Calculated properties

Lu2Si2O7 (Fd-3m) / PBEsol (remark: without LO-TO splitting) / maximum zone-center phonon frequency (no LO-TO splitting): 788 cm-1
CaF6Mn (P312) / PBEsol (remark: without LO-TO splitting) / maximum zone-center phonon frequency (no LO-TO splitting): 614 cm-1
Mn5Ta4V (P4/mmm) / PET-OMat-S (machine-learned potential) (remark: without LO-TO splitting) / maximum zone-center phonon frequency (no LO-TO splitting): 334 cm-1
InAlPAs (Pmm2) / r²SCAN (remark: without LO-TO splitting) / maximum zone-center phonon frequency (no LO-TO splitting): 400 cm-1
NbPtTa (Fmmm) / HSE06 (remark: without LO-TO splitting) / maximum zone-center phonon frequency (no LO-TO splitting): 279 cm-1
Ag6Cu (R-3) / LDA (remark: without LO-TO splitting) / maximum zone-center phonon frequency (no LO-TO splitting): 199 cm-1
Ag2AlCu5 (C2/m) / PET-OMat-S (machine-learned potential) (remark: without LO-TO splitting) / maximum zone-center phonon frequency (no LO-TO splitting): 256 cm-1
BaKO6Ta2 (Fm-3m) / PBEsol (remark: without LO-TO splitting) / maximum zone-center phonon frequency (no LO-TO splitting): 821 cm-1